Formula	Symmetry	Functional	Remark	ΔHf [eV/atom]
Ti2Pt2InSb	I-42d	vdW-DF2	doubtful: it includes the strain energy of another functional's geometry	-0.5
NbIr2Rh	P4/mmm	r2SCAN+SOC	-	-0.6